Calculated properties

- amorphous indium gallium zinc oxide with an atomic ratio of In:Ga:Zn = 1:4:1, Ga atom (bonded to 5 O; 3.46 Å from the defect) at an O vacancy (charge 0; the missing O was bonded to 3 Ga; nearest metals Ga at 1.5 Å, Ga at 1.6 Å, Ga at 2.6 Å, Ga at 3.5 Å and Zn at 3.5 Å): r2SCAN (remark: not checked against measurements; a learned potential made the glass; with the core hole its sign may differ) Ga 1s binding energy shift in the initial-state approximation, relative to the Ga mean in the pristine film -0.28 eV, ΔE<sub>B</sub>(Ga 1s, initial state) with respect to the same site in the defect-free cell 0.16 eV
- a-Ga-Zn-O (cation ratio Ga:Zn = 5:1), Ga atom (bonded to 4 O; 3.62 Å from the defect) at an O vacancy (charge +2; the missing O was bonded to 3 Ga; nearest metals Ga at 2.0 Å, Ga at 2.1 Å, Ga at 2.7 Å, Ga at 2.9 Å and Ga at 3.3 Å): r2SCAN (remark: not checked against measurements; a learned potential made the glass; includes a lasting rearrangement of the glass; without the cell's charged background, about 0.2 eV higher per unit of positive charge; with the core hole its sign may differ) Ga 1s binding energy shift in the initial-state approximation, relative to the Ga mean in the pristine film 0.03 eV, ΔE<sub>B</sub>(Ga 1s, initial state) with respect to the same site in the defect-free cell -0.05 eV
- amorphous In-Ga oxide (In:Ga = 1:2), Ga atom (neighbours O at 1.85, 1.94, 2.05 and 2.05 Å; H at 1.72 Å; nearest metal Ga at 2.96 Å; 1.72 Å from the defect) at an O vacancy holding one H (charge +1; as H on metal; the missing O was bonded to 1 In and 2 Ga; nearest metals Ga at 1.9 Å, In at 2.3 Å, Ga at 2.5 Å, Ga at 2.8 Å and Ga at 3.5 Å): r2SCAN (remark: not checked against measurements; a learned potential made the glass; without the cell's charged background, about 0.2 eV higher per unit of positive charge; with the core hole its sign may differ) Ga 1s binding energy shift in the initial-state approximation, relative to the Ga mean in the pristine film 0.39 eV, ΔE<sub>B</sub>(Ga 1s, initial state) with respect to the same site in the defect-free cell 0.37 eV
- a-In-Ga-O (cation ratio In:Ga = 1:5), Ga atom (bonded to 4 O; 2.39 Å from the defect) at an O vacancy with one H 4.1 Å away (charge +1; as H on metal; the missing O was bonded to 3 Ga; the metals nearest to the vacant site are Ga at 2.2 Å, Ga at 2.6 Å, Ga at 2.9 Å, Ga at 3.1 Å and Ga at 3.1 Å): r2SCAN (remark: not checked against measurements; a learned potential made the glass; without the cell's charged background, about 0.2 eV higher per unit of positive charge; with the core hole its sign may differ) Ga 1s binding energy shift in the initial-state approximation, relative to the Ga mean in the pristine film -0.19 eV, ΔE<sub>B</sub>(Ga 1s, initial state) with respect to the same site in the defect-free cell -0.27 eV
- a-Ga-Zn-O (cation ratio Ga:Zn = 1:1), Ga atom (bonded to 5 O; 2.30 Å from the defect) at interstitial H (charge +1; as a hydroxyl; nearest metals Zn at 2.3 Å, Ga at 2.3 Å, Zn at 2.4 Å, Ga at 2.6 Å and Ga at 2.6 Å): r2SCAN (remark: not checked against measurements; a learned potential made the glass; without the cell's charged background, about 0.2 eV higher per unit of positive charge; with the core hole its sign may differ) Ga 1s binding energy shift in the initial-state approximation, relative to the Ga mean in the pristine film -0.34 eV, ΔE<sub>B</sub>(Ga 1s, initial state) with respect to the same site in the defect-free cell 0.13 eV
- amorphous Ga-Zn oxide (Ga:Zn = 2:1), Ga atom (bonded to 4 O; 3.83 Å from the defect) at interstitial H (charge -1; as H on metal; nearest metals Ga at 1.5 Å, Ga at 2.5 Å, Ga at 2.8 Å, Ga at 3.0 Å and Ga at 3.1 Å): r2SCAN (remark: not checked against measurements; a learned potential made the glass; usually not the lowest form at this charge; without the cell's charged background, about 0.2 eV higher per unit of positive charge; with the core hole its sign may differ) Ga 1s binding energy shift in the initial-state approximation, relative to the Ga mean in the pristine film 0.09 eV, ΔE<sub>B</sub>(Ga 1s, initial state) with respect to the same site in the defect-free cell 0.05 eV
- amorphous indium gallium zinc oxide with an atomic ratio of In:Ga:Zn = 2:3:1, Ga atom (bonded to 4 O; 2.47 Å from the defect) at an O vacancy holding one H (charge +1; as H on metal; the missing O was bonded to 1 In and 2 Ga; nearest metals Ga at 1.8 Å, In at 2.2 Å, Ga at 2.5 Å, Ga at 3.4 Å and Ga at 3.8 Å): r2SCAN (remark: not checked against measurements; a learned potential made the glass; without the cell's charged background, about 0.2 eV higher per unit of positive charge; with the core hole its sign may differ) Ga 1s binding energy shift in the initial-state approximation, relative to the Ga mean in the pristine film 0.66 eV, ΔE<sub>B</sub>(Ga 1s, initial state) with respect to the same site in the defect-free cell 0.22 eV
- amorphous In-Ga-Zn oxide (In:Ga:Zn = 1:2:1), Ga atom (bonded to 4 O; 3.33 Å from the defect) at an O vacancy holding one H (charge +1; as H on metal; the missing O was bonded to 1 In and 2 Ga; nearest metals Ga at 1.8 Å, Ga at 2.2 Å, In at 3.3 Å, In at 3.4 Å and Ga at 3.5 Å): r2SCAN (remark: not checked against measurements; a learned potential made the glass; without the cell's charged background, about 0.2 eV higher per unit of positive charge; with the core hole its sign may differ) Ga 1s binding energy shift in the initial-state approximation, relative to the Ga mean in the pristine film -0.26 eV, ΔE<sub>B</sub>(Ga 1s, initial state) with respect to the same site in the defect-free cell -0.04 eV
- amorphous Ga<sub>2</sub>O<sub>3</sub>, Ga atom (bonded to 5 O; 3.56 Å from the defect) at an O vacancy (charge +2; the missing O was bonded to 3 Ga; nearest metals Ga at 1.7 Å, Ga at 2.1 Å, Ga at 2.8 Å, Ga at 3.1 Å and Ga at 3.6 Å): r2SCAN (remark: not checked against measurements; a learned potential made the glass; includes a lasting rearrangement of the glass; without the cell's charged background, about 0.2 eV higher per unit of positive charge; with the core hole its sign may differ) Ga 1s binding energy shift in the initial-state approximation, relative to the Ga mean in the pristine film -0.01 eV, ΔE<sub>B</sub>(Ga 1s, initial state) with respect to the same site in the defect-free cell 0.39 eV
- a-In-Ga-O (cation ratio In:Ga = 2:1), Ga atom (bonded to 5 O; 3.84 Å from the defect) at an O vacancy (charge +2; the missing O was bonded to 2 In and 2 Ga; nearest metals In at 1.8 Å, Ga at 2.1 Å, In at 2.2 Å, Ga at 2.6 Å and Ga at 3.4 Å): r2SCAN (remark: not checked against measurements; a learned potential made the glass; includes a lasting rearrangement of the glass; without the cell's charged background, about 0.2 eV higher per unit of positive charge; with the core hole its sign may differ) Ga 1s binding energy shift in the initial-state approximation, relative to the Ga mean in the pristine film -0.06 eV, ΔE<sub>B</sub>(Ga 1s, initial state) with respect to the same site in the defect-free cell 0.01 eV